According to HSE06 + one-dimensional multiphonon theory, Hg on the Ti site (Hg_Ti) in antiferrodistortive TiSrO3 (total spin moment of 0 μB in the +2 charge state and 1 μB in the +1 charge state) (remark: one charge is never the lowest (negative U); depends on the cell's size; may include a distortion of the host itself; other routes probably dominate; such values missed their lab check badly, and real capture can be far faster) has a σn (direct multiphonon, 300 K, q = +2) of 3.2e-17 cm², a σn (direct multiphonon, 150 K, q = +2) of 2.7e-17 cm², a σn (direct multiphonon, 450 K, q = +2) of 4.8e-17 cm², an electron capture coefficient Cn at 300 K by direct multiphonon capture, initial charge state +2 of 3.7e-10 cm³/s, a thermal activation energy of σn near 300 K, electron capture at q = +2 of 0.02 eV and a σp (direct multiphonon, 300 K, q = +1) of 1e-17 cm². According to DD-r²SCAN + one-dimensional multiphonon theory with HSE06 coupling, Ge on Si's site next to N on Si's site in diamond cubic Si in Fd-3m (net spin 1 μB at charge 0 and 0 μB at charge -1) (remark: from an extrapolated curve; other routes probably dominate; such values missed their lab check badly, and real capture can be far faster) has a σp (direct multiphonon, 300 K, q = -1) of 1.1e-17 cm². At the HSE06 + one-dimensional multiphonon theory level, vanadium on the Ti site in rutile TiO2 in P42/mnm (total spin moment of 1 μB in the 0 charge state and 2 μB in the -1 charge state) (remark: depends on the cell's size; the host also self-traps holes; other routes probably dominate; depends on where the coupling is taken; such values missed their lab check badly, and real capture can be far faster) shows a σp (direct multiphonon, 300 K, q = -1) of 4.9e-20 cm², a σp (direct multiphonon, 150 K, q = -1) of 2.9e-20 cm², a σp (direct multiphonon, 450 K, q = -1) of 1.1e-19 cm², a hole capture coefficient Cp at 300 K by direct multiphonon capture, initial charge state -1 of 3.5e-13 cm³/s and an Ea of the hole-capture cross-section σp(T) around 300 K (initial charge state q = -1) of 0.04 eV. At the r²SCAN + one-dimensional multiphonon theory with HSE06 coupling level, Tc on the Al site (Tc_Al) in AlN (total magnetization (μB): 0 for q = 0, 1 for q = -1, metastable minimum for q = -1) (remark: such values missed their lab check badly, and real capture can be far faster) shows a σn (direct multiphonon, 300 K, q = 0) of 1.6e-17 cm². At the r²SCAN + one-dimensional multiphonon theory with HSE06 coupling level, a F interstitial defect paired with Ca on the Hf site (F_i–Ca_Hf) in monoclinic HfO2 (total magnetization (μB): 1 for q = -2, 0 for q = -3, metastable minimum for q = -2) (remark: one charge is never the lowest (negative U); the host also self-traps holes; from an extrapolated curve; near or past the s-wave limit, so it only shows fast capture; such values missed their lab check badly, and real capture can be far faster) shows a σp (direct multiphonon, 300 K, q = -3) of 3.4e-13 cm². According to r²SCAN + one-dimensional multiphonon theory with HSE06 coupling, a missing Si atom paired with B on the C site (v_Si–B_C) in 4H-SiC (on the hexagonal site of Si and the quasi-cubic site of C, magnetic moment 1 μB at charge +2 and 0 μB at charge +1, metastable configuration at charge +1) (remark: it has rearranged away from the named sites; a lower state was found; one charge is never the lowest (negative U); the same atoms are lower as another defect; from an extrapolated curve; other routes probably dominate; such values missed their lab check badly, and real capture can be far faster) has a σn (direct multiphonon, 300 K, q = +2) of 4.5e-22 cm². According to HISS + one-dimensional multiphonon theory with HSE06 coupling, a H interstitial defect paired with C on the Si site (H_i–C_Si) in low quartz (SiO2) (total magnetization (μB): 1 for q = 0, 0 for q = -1, metastable minimum for q = 0) (remark: one charge is never the lowest (negative U); such values missed their lab check badly, and real capture can be far faster) has a σn (direct multiphonon, 300 K, q = 0) of 7.1e-15 cm². At the r²SCAN + one-dimensional multiphonon theory with HSE06 coupling level, Si on the N site paired with Mg on the Si site (Si_N–Mg_Si) in beta-Si3N4 (3-fold Si-coordinated N site, mean distance 1.73 Å, total magnetic moment 1 μB for q = 0 and 0 μB for q = -1, metastable configuration for q = -1) (remark: such values missed their lab check badly, and real capture can be far faster) shows a σn (direct multiphonon, 300 K, q = 0) of 1.4e-17 cm². At the DD-r²SCAN + one-dimensional multiphonon theory with HSE06 coupling level, Ti on the Zr site (Ti_Zr) in baddeleyite (ZrO2) (total spin moment of 1 μB in the -1 charge state and 2 μB in the -2 charge state) (remark: from an extrapolated curve; such values missed their lab check badly, and real capture can be far faster) shows a σn (direct multiphonon, 300 K, q = -1) of 2.5e-16 cm². According to DD-r²SCAN + one-dimensional multiphonon theory with HSE06 coupling, a N interstitial defect (N_i) in ordered Hf0.5Zr0.5O2 in Pc (total magnetization (μB): 1 for q = +4, 0 for q = +3, metastable minimum for q = +4) (remark: one charge is never the lowest (negative U); the host also self-traps holes; from an extrapolated curve; the repulsion is overstated; such values missed their lab check badly, and real capture can be far faster) has a σp (direct multiphonon, 300 K, q = +3) of 3.2e-20 cm². According to HISS + one-dimensional multiphonon theory with HSE06 coupling, Hf on the Y site (Hf_Y) in C-type Y2O3 (6-fold O-coordinated Y site, mean distance 2.28 Å, total magnetic moment 0 μB for q = +1 and 1 μB for q = 0, metastable configuration for q = +1) (remark: from an extrapolated curve; such values missed their lab check badly, and real capture can be far faster) has a σn (direct multiphonon, 300 K, q = +1) of 1.5e-14 cm².